Computed values

## OH-terminated α-cristobalite SiO$_{2}$(101) with 4.9 OH nm⁻² as single silanols, reaction O-H* + In(acac)3 → O-In(acac)2* + Hacac (first ligand exchange), lateral cell size 1.63 nm²
r²SCAN+rVV10 results
Hirshfeld charge of the reacting In atom (at the transition state): 0.67 e
highest occupied level of the slab (after the step, with any gaseous product gone, relative to vacuum): -5.97 eV
lowest unoccupied level of the slab (after the step, with any gaseous product gone, relative to vacuum): -2.54 eV
change in the cell's outward dipole (after the step, with any gaseous product gone, from the surface before the step): 0.76 e Å